First-principles data

| compound | space group | system | method | remark | net magnetic moment [μB/atom] | measured |
|---|---|---|---|---|---|---|
| Mn$_{3}$Fe$_{9}$Co$_{4}$ | Pmmm | -0.75% uniaxial strain along [001] | PBE | - | 2.0 | - |
| fcc Ni | - | - | LDA | - | 0.6 | saturation moment per atom 0.606 μB (extrapolated to 0 K) |
| AgNi$_{2}$F$_{7}$ | C2/c | - | PBE+U | - | 0.2 | - |
| LiCoF$_{4}$ | P2$_{1}$/c | spins alternating (001) planes | PBE+U | - | 0.0 | - |
| Ru$_{2}$Co$_{2}$Cu$_{3}$Al$_{7}$ | P4mm | at 6 GPa | PBE | - | 0.0 | - |
| InVO$_{2}$ | Fd$\bar{3}$m | - | r2SCAN | - | 0.5 | - |
| FeB$_{2}$N$_{3}$ | R32 | -0.8% biaxial strain in the (0001) plane | rev-vdW-DF2 | - | 0.2 | - |
| B2 FeCo | - | - | SCAN | - | 2.4 | saturation moment per atom 2.4 μB (nearly complete atomic order) |
| La$_{2}$RuAlO$_{6}$ | R$\bar{3}$ | -1% uniaxial strain along [0001] | PBE | - | 0.1 | - |
| CrFeO$_{3}$ | R$\bar{3}$ | - | WC | - | 0.4 | - |
| MnFe$_{3}$Ge$_{8}$ | C222 | +2% uniaxial strain along [010] | PBE | - | 0.4 | - |
| CrFeAs | P$\bar{6}$2m | - | r2SCAN | not the ground state | 1.7 | - |
| H2NiO2 | P-3m1 | started as P-3m1 | HSE06 | - | 0.4 | - |
| RhCo$_{2}$Ni | Pmm2 | - | r2SCAN+rVV10 | - | 1.4 | - |
| BaCrSi$_{3}$O$_{9}$ | P$\bar{6}$c2 | - | PBE+U | - | 0.0 | - |
| NiPS3 | C2/m | +3% biaxial strain in the (001) plane | PBE+D3(BJ) | - | 0.0 | - |
| Mn2Co2V2O9 | P-3c1 | - | r2SCAN | - | 1.1 | - |
| Ti$_{2}$MoCo | P4/mmm | - | PBEsol | doubtful | 0.0 | - |
| MnTe | Fm-3m | - | PBE | not the ground state | 2.2 | - |
| FePb$_{2}$TaO$_{6}$ | Fm$\bar{3}$m | - | PBEsol | - | 0.5 | - |
| HfVSe$_{4}$ | Cmmm | +2% uniaxial strain along [100] | PBEsol | - | 0.2 | - |
| VZrS2Se2 | - | sheet | PBE | - | 0.2 | - |
| ScNi$_{3}$ | Pm$\bar{3}$m | - | PBEsol | - | 0.1 | - |
| RuIr2NbO8 | Cmm2 | -0.8% uniaxial strain along [001] | vdW-DF-cx | - | 0.0 | - |
| Ni$_{5}$BiO$_{8}$ | R$\bar{3}$m | - | PBE+U | - | 0.1 | - |
| MnZrO$_{3}$ | R$\bar{3}$ | on the lattice of MnTiO3 | PBE+U | - | 0.0 | - |
| Li$_{2}$GaVO$_{4}$ | C2/m | on the lattice of Li2GaAlO4 | PBEsol | - | 0.2 | - |
| V$_{6}$Mo$_{6}$Fe | R$\bar{3}$m | - | PBE | - | 0.0 | - |
| Sr2TiVO6 | P4/mmm | +0.75% shear strain between [100] and [001] | PBEsol | - | 0.1 | - |
| Hf3Ti2CrN6 | Pm | - | r2SCAN | doubtful: the run may have ended in a false, metastable or unconverged electronic or spin state | 0.0 | - |
| MgCdMn$_{2}$O$_{4}$ | Pm | - | PBEsol | - | 1.2 | - |
| AuInCr$_{4}$Te$_{8}$ | F$\bar{4}$3m | - | HSEsol | - | 0.9 | - |